r2SCAN run on InAs (F4̄3m, No. 216), under a constant hydrostatic tension of 2 GPa, in tension along [100], other stresses relaxed, stress and strain counted from the hydrostatic state finished: dilatation at 15% applied strain in tension = 6.8 %, dilatation at 17.5% applied strain in tension = 8.2 %, dilatation at 20% applied strain in tension = 9.8 %, dilatation at 22.5% applied strain in tension = 11.3 %, dilatation at 25% applied strain in tension = 12.9 %, dilatation at 27.5% applied strain in tension = 14.5 %
r2SCAN+rVV10 run on F-terminated α-Al₂O₃(0001) (10.2 F/nm²), reaction Al* + 3 F* + 2 Hacnac(g) → Al vacancy + AlF(acnac)2(g) + 2 HF(g) (acnac = 4-iminopent-2-en-2-olate) at a top Al atom (originally bonded to 3 F and 3 O), in a rebuilt form of the surface, 1.37 nm² cell (remark: this method missed its lab check on which materials etch; the surface has many rebuilt forms, and lower ones may exist) finished: total reaction energy per atom removed = 3.90 eV
LAK on r2SCAN geometries run on amorphous oxide of In and Zn in the atomic ratio 1:2, In atom (bonded to 6 O; 3.95 Å from the defect) at an O vacancy (charge +2; the missing O was bonded to 2 In and 2 Zn; nearest metals In at 2.2 Å, Zn at 2.2 Å, In at 2.3 Å, Zn at 2.8 Å and Zn at 3.4 Å) (remark: such values missed their lab check, which had only other elements; a learned potential made the glass) finished: nuclear quadrupole interaction constant C_Q(¹¹⁵In) = 337 MHz
harmonic transition-state theory on RPBE//rev-vdW-DF2 run on *CH₃N(CH)CH₃ → *CH₃N(CH)CH₂ + *H on the Al/Ru-terminated RuAl(110) facet finished: log10 k_f(200 °C) in s⁻¹ = 8.9, log10 k_f(300 °C) in s⁻¹ = 9.8, log10 k_f(400 °C) in s⁻¹ = 10.4, common logarithm of the rate constant of the back reaction in s⁻¹ per site, at 300 °C and unit coverages = 6.4
r2SCAN+rVV10 run on α-cristobalite SiO₂(101) with a single-silanol density of 4.9 nm⁻², band of the O-H stretch of hydrogen-bonded OH bonded to Si (mixed with the O-H stretch of weakly hydrogen-bonded OH bonded to Hf and Si; the higher in wavenumber of 2 such; one mode per cell) at the reacting site after the step O-HfCl3* + glycol → O-HfCl2(OCH2CH2OH)* + HCl (earlier: HfCl4 binds at O-H and loses Cl as HCl), 1.6 nm² cell (remark: such values missed their lab check in r2SCAN+rVV10; the product may have lower forms) finished: harmonic frequency ω = 3657 1/cm, harmonic wavenumber ν̃ of the deuterated analogue (D instead of H) = 2665 1/cm
dielectric-dependent r2SCAN hybrid on r2SCAN geometries run on GaAs (F4̄3m, No. 216), copper replacing gallium at the arsenic core of the Lomer edge dislocation, Burgers vector 1/2⟨110⟩, line along ⟨110⟩, glide plane (001), core structure: 5/7 ring, one defect per 16.0 Å of line (remark: the same calculation in r2SCAN missed its lab check in Si; includes the potential of a charged line, which depends on the cell; the crystal between the cell's cores is strongly sheared) finished: defect–dislocation interaction energy at defect charge q = -2, with attraction counted as positive = 1.33 eV
optB86b-vdW run on double-layer WSSe with AbA BcB stacking order and S-terminated outer surfaces (planes S, W, Se, Se, W, S), under a vertical pressure of 2 GPa, sites lettered from the bottom, anions in capitals (remark: not checked against measurements) finished: ΔV (top vacuum − bottom vacuum) = -59.4 mV, interlayer shear mode frequency in the rigid-layer approximation = 20.2 1/cm, interlayer breathing mode frequency in the rigid-layer approximation = 35.8 1/cm, splitting between the two highest valence bands at K = 78 meV, average electrostatic potential at the top-layer atoms relative to the bottom-layer atoms = -56.4 mV
PBEsol on HSE06 geometries run on baddeleyite-type HfO₂, hafnium-site lutetium complexed with hafnium-site tungsten, charge -1, spin 1, about C1 symmetry, nucleus: Hf with 7 O at 2.04 to 2.24 Å, 3.41 Å from the atom with the most spin finished: integrated spin magnetization in the atom's Voronoi volume = 0.012 electrons
r2SCAN+rVV10 run on a-Si₃N₄ (4.3 F nm⁻², 4.3 NH nm⁻²), etch step (*N)SiF3 + CHF3(g) → *N(CHF2) + SiF4(g) (CHF3 breaking the last Si-N back bond; once the site has reacted with 2 HF), at the Si that starts bonded to F at 1.57, F at 1.58, F at 1.58 and N at 1.67 Å, whose 1.67 Å bond breaks, 1.16 nm² cell (remark: not checked against measurements; its edge-sharing tetrahedra may be unusually reactive; one patch of a glass that a learned potential made; one site of one small amorphous model; the surface is metastable, as it has a lower form) finished: relative energy of the separated products (separated reactants = 0) = -0.59 eV, reaction energy before product desorption (relative to isolated reactants) = -0.98 eV, desorption energy of the gas-phase product = 0.39 eV
r2SCAN+rVV10 run on polar orthorhombic (Pca21) Hf₀.₅Zr₀.₅O₂ with Tb on 6.25% of the cation sites and compensating vacancies on 1.56% of the O sites, stress-free, one quasi-random Hf15Zr15Tb2O63 cell, uniform polarization reversal through the tetragonal structure (remark: not checked against measurements) finished: polarization switching barrier = 48.5 meV per formula unit, energy of the switched state relative to the initial state, with the dopant sites unchanged = 19.7 meV per formula unit, half of the polarisation reversal 2P_s along the c-axis = 48.8 μC/cm²
rev-vdW-DF2 run on N₂H₄ on Cl-precovered Mo(110) (5.3 Cl/nm²), 1.12 nm² cell (remark: this method missed its lab check on clean surfaces) finished: weakening of adsorption relative to the clean surface (positive if weaker) = 0.27 eV
DD-PBE0 on HSE06 geometries run on tetragonal SrTiO3 (I4/mcm), Tc on Ti's site, charge -1, spin 1, about C2h symmetry, nucleus: O with 1 Ti at 1.93 Å, 1 Tc at 1.98 Å and 2 Sr at 2.68 to 2.69 Å, 1.98 Å from the atom with the most spin, mean of 2 alike (remark: some of the distortion may be the host's own) finished: Fermi contact hyperfine coupling a_iso of ¹⁷O = 0.69 MHz, ¹⁷O anisotropic HFCC A_aniso (A∥ = A_iso + 2A_aniso) = 3.33 MHz, ¹⁷O quadrupole coupling constant = -2.29 MHz, integrated spin magnetization in the atom's Voronoi volume = 0.098 electrons